Task: estimate the r2SCAN+rVV10 result for bismuth-II.
Answer: theoretical bandgap energy 0.00 eV
In the lab, Bi (phase not stated) shows a band gap of 0.8 eV (monolayer, planar honeycomb bonded to SiC(0001), topologically nontrivial gap).